Simulation summary

## LaSc₅SiSe₃S₂ in Cm
DFT (r2SCAN) results
density ρ: 4.551 g/cm³
mean distance to the closest neighbouring atom: 2.654 Å
a-axis lattice constant: 6.732 Å
b-axis length: 11.67 Å
cell parameter along the c axis: 6.830 Å
conventional unit cell angle β: 109.6 deg

## Ti₄NbW₃Cu₄ in Amm2
DFT (r2SCAN) results
density ρ: 10.20 g/cm³
mean distance to the closest neighbouring atom: 2.642 Å

## PbLaFeSnO₆ in Pc
hybrid DFT (HSE06) results
remark: not the ground state
density ρ: 7.970 g/cm³
mean distance to the closest neighbouring atom: 2.117 Å
a-axis lattice constant: 5.650 Å
b-axis length: 5.691 Å
cell parameter along the c axis: 9.775 Å
conventional unit cell angle β: 125.2 deg

## Ni2Pd2Sn3 in Amm2
DFT-PBEsol results
density ρ: 9.368 g/cm³
mean distance to the closest neighbouring atom: 2.622 Å
a-axis lattice constant: 3.896 Å
b-axis length: 3.683 Å
cell parameter along the c axis: 16.96 Å
mean first-shell distance at the Pd site: 2.765 Å

## KBrF₂ in R3̄m
hybrid DFT (HSE06) results
density ρ: 2.655 g/cm³
mean distance to the closest neighbouring atom: 2.152 Å
a-axis lattice constant: 4.314 Å
average distance from the K site to its 6 nearest neighbors: 2.715 Å

## Zr₆C in P3̄1m
DFT (r2SCAN) results
density ρ: 6.237 g/cm³
mean distance to the closest neighbouring atom: 2.280 Å
a-axis lattice constant: 5.717 Å
cell parameter along the c axis: 5.262 Å
mean first-shell distance at the Zr site: 2.280 Å

## Zr₂Re₂STe₇ in P3m1
r2SCAN+rVV10 results
density ρ: 7.476 g/cm³
mean distance to the closest neighbouring atom: 2.745 Å
a-axis lattice constant: 3.739 Å
cell parameter along the c axis: 27.15 Å
mean first-shell distance at the Zr site: 2.778 Å

## Co₄Cu₅ in I4/mmm
DFT-PBEsol results
density ρ: 9.362 g/cm³
mean distance to the closest neighbouring atom: 2.465 Å
a-axis lattice constant: 7.429 Å
cell parameter along the c axis: 3.557 Å
average distance from the Co site to its 12 nearest neighbors: 2.487 Å

## MgBeZn₂S₄ in I4̄2m
DFT-PBEsol results
density ρ: 3.269 g/cm³
mean distance to the closest neighbouring atom: 2.206 Å
a-axis lattice constant: 5.357 Å
cell parameter along the c axis: 10.35 Å
mean first-shell distance at the S site: 2.112 Å

## MgTiO3 in R32, R32 order with 12% unlike pairs
hybrid DFT (HSE06) results
density ρ: 3.711 g/cm³
mean distance to the closest neighbouring atom: 1.906 Å
a-axis lattice constant: 5.135 Å
cell parameter along the c axis: 28.25 Å
observed: MgTiO3 (geikielite, R-3): density = 3.976 g/cm³ (single crystal, natural mineral, may contain a little Fe, specific gravity)

## PdNi₂Au₂In in P3m1
DFT-PBEsol results
density ρ: 13.63 g/cm³
mean distance to the closest neighbouring atom: 2.600 Å
a-axis lattice constant: 4.349 Å
cell parameter along the c axis: 5.448 Å
average distance from the Au site to its 14 nearest neighbors: 2.870 Å

## Hf4AuCdC2 in P-6m2
DFT (r2SCAN) results
density ρ: 12.88 g/cm³
mean distance to the closest neighbouring atom: 2.458 Å
a-axis lattice constant: 3.277 Å
cell parameter along the c axis: 14.52 Å
average distance from the Cd site to its 12 nearest neighbors: 3.214 Å

## LiHgSeH in R3̄m
hybrid DFT (HSE06) results
density ρ: 6.374 g/cm³
mean distance to the closest neighbouring atom: 2.199 Å
a-axis lattice constant: 4.090 Å
cell parameter along the c axis: 31.02 Å
mean first-shell distance at the Hg site: 1.729 Å

## Co₃AgRu₃ in I4mm
DFT-PBEsol results
density ρ: 11.08 g/cm³
mean distance to the closest neighbouring atom: 2.505 Å
a-axis lattice constant: 2.624 Å
cell parameter along the c axis: 25.59 Å
average distance from the Ru site to its 12 nearest neighbors: 2.649 Å

## CuZnO₂ in I4₁/amd
DFT (r2SCAN) results
density ρ: 6.979 g/cm³
mean distance to the closest neighbouring atom: 2.051 Å
a-axis lattice constant: 4.305 Å
cell parameter along the c axis: 8.263 Å
average distance from the Cu site to its 6 nearest neighbors: 2.114 Å

## Mg₂Ge₂S₃Se in R3̄m
DFT (r2SCAN) results
density ρ: 3.947 g/cm³
mean distance to the closest neighbouring atom: 2.670 Å
a-axis lattice constant: 3.796 Å
cell parameter along the c axis: 37.32 Å
average distance from the Ge site to its 6 nearest neighbors: 2.741 Å

## Ca2AuP in R3m
hybrid DFT (HSE06) results
density ρ: 4.639 g/cm³
mean distance to the closest neighbouring atom: 2.926 Å
a-axis lattice constant: 4.228 Å
cell parameter along the c axis: 21.37 Å
average distance from the Ca site to its 6 nearest neighbors: 3.035 Å

## C₂₀H₈F₂Mn₂O₈S₂ in P1̄
r2SCAN+rVV10 results
density ρ: 1.862 g/cm³
mean distance to the closest neighbouring atom: 1.213 Å
a-axis lattice constant: 7.930 Å
b-axis length: 8.864 Å
cell parameter along the c axis: 9.458 Å
mean first-shell distance at the F site: 1.353 Å

## Mg2GeSe4 in Fd-3m
DFT (r2SCAN) results
density ρ: 4.510 g/cm³
mean distance to the closest neighbouring atom: 2.490 Å
a-axis lattice constant: 10.88 Å
mean first-shell distance at the Se site: 2.410 Å

## ordered InAs₀.₅Sb₀.₅ in P1
DFT (r2SCAN) results
density ρ: 5.564 g/cm³
mean distance to the closest neighbouring atom: 2.703 Å

## SrMg₄O₅ in C2/m
DFT-PBEsol results
density ρ: 3.937 g/cm³
mean distance to the closest neighbouring atom: 2.110 Å
a-axis lattice constant: 10.18 Å
b-axis length: 3.071 Å
cell parameter along the c axis: 7.991 Å
conventional unit cell angle β: 116.6 deg

## Ni₄GaGe₃ in R3
DFT-PBEsol results
density ρ: 8.704 g/cm³
mean distance to the closest neighbouring atom: 2.398 Å
a-axis lattice constant: 6.508 Å
cell parameter along the c axis: 8.150 Å
average distance from the Ni site to its 13 nearest neighbors: 2.653 Å

## Y₂Nb₃VGe₄ in C222
DFT (r2SCAN) results
density ρ: 6.986 g/cm³
mean distance to the closest neighbouring atom: 2.662 Å
a-axis lattice constant: 5.647 Å
b-axis length: 11.90 Å
cell parameter along the c axis: 5.646 Å
average distance from the V site to its 8 nearest neighbors: 2.713 Å

## Pt₂NiZn in I4/mmm, ferromagnetic (110) planes stacked antiferromagnetically
DFT (r2SCAN) results
density ρ: 15.63 g/cm³
mean distance to the closest neighbouring atom: 2.645 Å

## VMo2PtSe8 in P2/m
r2SCAN+rVV10 results
density ρ: 7.020 g/cm³
mean distance to the closest neighbouring atom: 2.529 Å
a-axis lattice constant: 5.995 Å
b-axis length: 3.451 Å
cell parameter along the c axis: 12.23 Å
conventional unit cell angle β: 90.23 deg

## LiBrF₆ in R3̄m
hybrid DFT (HSE06) results
density ρ: 2.684 g/cm³
mean distance to the closest neighbouring atom: 2.004 Å
a-axis lattice constant: 5.355 Å
cell parameter along the c axis: 15.01 Å

## Hf₄NiPd₇Zn₄ in P4̄3m
DFT (r2SCAN) results
density ρ: 11.72 g/cm³
mean distance to the closest neighbouring atom: 2.706 Å
a-axis lattice constant: 6.317 Å
average distance from the Zn site to its 14 nearest neighbors: 2.917 Å

## Cs2SnCl4I2 in I4/mmm
DFT (r2SCAN) results
density ρ: 3.929 g/cm³
mean distance to the closest neighbouring atom: 2.859 Å
a-axis lattice constant: 8.012 Å
cell parameter along the c axis: 10.27 Å
average distance from the Cs site to its 12 nearest neighbors: 3.898 Å

## CdPd₅Zn₂ in P4/mmm
DFT (r2SCAN) results
density ρ: 10.68 g/cm³
mean distance to the closest neighbouring atom: 2.670 Å
a-axis lattice constant: 5.929 Å
cell parameter along the c axis: 6.861 Å

## WSSe in Cm
r2SCAN+D3(BJ) results
density ρ: 8.456 g/cm³
mean distance to the closest neighbouring atom: 2.443 Å
a-axis lattice constant: 12.90 Å
b-axis length: 3.236 Å
cell parameter along the c axis: 5.590 Å
conventional unit cell angle β: 96.92 deg

## InSbSe₄ in P2/c
rVV10 results
density ρ: 5.559 g/cm³
mean distance to the closest neighbouring atom: 2.628 Å

## NiIr₂Cu₂₁ in P2/m
DFT (r2SCAN) results
density ρ: 10.52 g/cm³
mean distance to the closest neighbouring atom: 2.511 Å
a-axis lattice constant: 4.415 Å
b-axis length: 10.20 Å
cell parameter along the c axis: 6.235 Å
conventional unit cell angle β: 90.32 deg